Formula	Symmetry	Case	Method	Surface formation energy [J/m2]
ScTiGe4	Amm2	(113) surface	r²SCAN+rVV10	1.36